Simulation summary

DFT-PBEsol run on orthorhombic Fe9ZnCd2 [Cmmm, orthorhombic] (remark: doubtful: the cell and its end members may not have kept one structure) finished: energy relative to the composition-weighted average of Fe3Zn and Fe3Cd in their P4/mmm forms = 56.07 meV/atom